an isolated pair of neutral Mg and Mo atoms, lowest electronic state found, relative to the separate atoms; scalar-relativistic LDA (remark: not checked against measurements); V(r = 0.5 Å) 1001.2 eV; V(r = 0.6 Å) 553.4 eV; V(r = 0.7 Å) 330.5 eV; V(r = 0.8 Å) 212.1 eV; V(r = 0.9 Å) 140.6 eV; V(r = 1 Å) 94.16 eV
clean Si<sub>0.5</sub>Ge<sub>0.5</sub>(001)-(2×1) surface, reaction GeH4(g) → GeH3* + H* (dissociative adsorption) at the two atoms of one dimer (bare Si and bare Si), 2.46 nm² cell; transition-state theory on rev-vdW-DF2//r²SCAN+rVV10 (remark: r2SCAN+rVV10 missed its lab check on barriers; one random arrangement of the alloy); log10 r (r in s⁻¹ per free site), from the gas phase at 1 Torr and 400 °C 2.0; log10 r (r in s⁻¹ per free site), from the gas phase at 1 Torr and 600 °C 2.2; log10 r (r in s⁻¹ per free site), from the gas phase at 1 Torr and 800 °C 2.4; log10 r (r in s⁻¹ per free site), from the gas phase at 1 Torr and 1000 °C 2.6; log₁₀ of the first-order rate constant for reaction from the adsorbed state, in s⁻¹, at 400 °C 9.4; log₁₀ of the first-order rate constant for reaction from the adsorbed state, in s⁻¹, at 600 °C 10.0